First-principles data

G0W0 from r²SCAN (with r²SCAN's spin-orbit coupling added) run on silver indium ditelluride (AgInTe2) [P-4m2] finished: theoretical minimum direct band gap (G0W0+SOC) = 0.47 eV, theoretical difference between the direct and fundamental band gaps (G0W0+SOC) = 0.00 eV
G0W0 from r²SCAN (with r²SCAN's spin-orbit coupling added) run on BiSb3Se6 [P2_1/m] finished: theoretical minimum direct band gap (G0W0+SOC) = 0.87 eV, theoretical difference between the direct and fundamental band gaps (G0W0+SOC) = 0.21 eV